First-principles data

SiO₂/4H-SiC(1-100) interface, C atom (bonded to 1 C at 1.33 Å and 3 Si at 1.97 to 1.99 Å; bonded to the added C; 0.2 Å into the 4H-SiC from the interface) at interstitial C (charge 0; 1.0 Å into the amorphous SiO2 from the interface) in a stack
functional: HSE06
remark: one small model of the interface; includes a wider rearrangement of the stack; atoms move off their sites
IAO atomic charge of carbon in the electronic ground state: -0.79 e